Simulation summary

Calculations on hafnium zirconate(110) (I41/a) (film thickness 5.4 Å) with PBE (remark: doubtful: it includes the strain energy of another functional's geometry) yield a surface energy of 1.6 J/m².
Calculations on As incorporated on the S sublattice (As_S) (next to 3 W) in MoWS4 (P-6m2) (25% As doping, -3% biaxial strain in the (0001) plane) with PBE+D3(BJ) yield an a of 3.056 angstrom, a unit cell dimension c of 12.68 angstrom, a mean dopant-site bond length (CN = 3) of 2.678 angstrom and a change in cell volume per atom of 3.738 %.
Calculations on Zn incorporated on the Al sublattice (Zn_Al) in Heusler AlRu2Ti (Fm-3m) (1/8 substitution) with PET-MAD-S 1.6 (machine-learned potential) yield a ΔE_sub of 1.8 eV.
With PW91, we obtain for hafnium titanate(110) (I41md) (film thickness 9.4 Å) an ionization energy of 7.7 eV.